With r²SCAN, we obtain for a vacant O site near the interface of orthorhombic-phase Hf0.5Zr0.5O2(100) on amorphous SiO2 (4.5 Å into orthorhombic Hf0.5Zr0.5O2 from interface 1, site bonded to 2 Hf + 1 Zr) (remark: one site in one model; the same calculation in HSE06 missed its lab check) a transition level above valence band of orthorhombic Hf0.5Zr0.5O2 (+2/+1) of 3.22 eV and a transition level above valence band of orthorhombic Hf0.5Zr0.5O2 (+1/0) of 3.45 eV.